monoclinic HfO2, Si–Sc defect pair (SiHf–ScHf), charge -2, C1 symmetry, local vibrational mode: the 2nd highest of 2, mainly a stretch of O-Si / HSE06 at r2SCAN's lattice (remark: its lab check passed, but had no case like this; may lie within the host's longitudinal optical band) / harmonic wavenumber 849 cm-1